Calculated properties

We ran r²SCAN+rVV10 on a neutral Mg atom on In's site in clean (110) face of InAs (1.57 nm² cell) and found that its mean bond distance from Mg in the top atomic layer to neighbouring host atoms is 2.58 angstrom, its mean Mg–host bond distance with Mg in the 2nd atomic layer is 2.63 angstrom, its mean Mg–host bond length with Mg two atomic layers below the topmost layer is 2.60 angstrom, its mean length of the Mg atom's bonds to the host in the fourth atomic layer is 2.59 angstrom and its mean bond length ⟨d(Mg–host)⟩ for Mg at a site in the 6th atomic layer is 2.59 angstrom.
When an atomic N adlayer on the Si/Ti-terminated Ti5Si3(0001) surface (10.4 N atoms/nm²) is calculated with RPBE on rescaled rev-vdW-DF2 geometries (remark: the same calculation in rev-vdW-DF2 missed its lab check on pure metals; metastable, as a structure with one of the layer's atoms under the surface lies lower), the mean adsorption energy per N atom, N taken from gaseous NH3 minus 3/2 H2, negative if exothermic is 0.09 eV.